{"compound": "La₂Au₃Zn₂", "space_group": "Cmcm, no. 63", "method": "r2SCAN", "N_5d(EF) of La in states/(eV·La atom)": 1.09, "N_4f(EF) of La in states/(eV·La atom)": 0.14, "N_5d(EF) of Au in states/(eV·Au atom)": 0.056, "N_3d(EF) of Zn in states/(eV·Zn atom)": 0.007}